Simulation summary

A C substitutional on O (C_O) in alpha-quartz SiO2 (space group P3221) (charge +1, spin 1/2, about C1 symmetry, nucleus: O with 2 Si at 1.60 to 1.61 Å, 2.63 Å from the atom with the most spin) was studied in r2SCAN on HSE06 geometries (remark: this charge is never the stable one; in a test radical the isotropic part was over 25% off the all-electron value), where its Fermi contact hyperfine coupling a_iso of ¹⁷O equals -27.7 MHz and its ¹⁷O anisotropic HFCC A_aniso (A∥ = A_iso + 2A_aniso) equals -3.06 MHz.
The O–O complex (O_i–O_i) in α-Al2O3 (space group R-3c) (charge +1, spin 1/2, about C1 symmetry, nucleus: O with 1 O at 1.39 Å and 2 Al at 1.79 to 1.84 Å, part of the defect, 3.36 Å from the atom with the most spin) was studied in hybrid DFT (HSE06), where its Fermi contact hyperfine coupling a_iso of ¹⁷O equals -0.49 MHz, its ¹⁷O anisotropic HFCC A_aniso (A∥ = A_iso + 2A_aniso) equals -2.73 MHz, its ¹⁷O quadrupolar coupling constant CQ equals -19.0 MHz, its EFG asymmetry parameter η equals 0.38, its net spin within the atom's Voronoi cell equals 0.006 electrons and its p contribution to the site's PAW-sphere spin magnetisation equals 0.005 electrons.
Within r2SCAN on HSE06 geometries, the H–Al complex (H_i–Al_Hf) in m-HfO2 (charge -1, spin 1/2, about C1 symmetry, nucleus: O with 4 Hf at 2.12 to 2.28 Å, 2.16 Å from the atom with the most spin) (remark: this charge is never the stable one; in a test radical the isotropic part was over 25% off the all-electron value) is found to have a Fermi contact hyperfine coupling a_iso of ¹⁷O of -8.55 MHz and a ¹⁷O anisotropic HFCC A_aniso (A∥ = A_iso + 2A_aniso) of -6.51 MHz.